Computed values

When Pd3HgO6 (Cmmm) (on the lattice of Pd3ZnO6) is calculated with HISS, the calculated band-gap energy is 1.97 eV.
When AlGaTe3 (#161) is calculated with DFT-LDA, the calculated band-gap energy is 0.00 eV.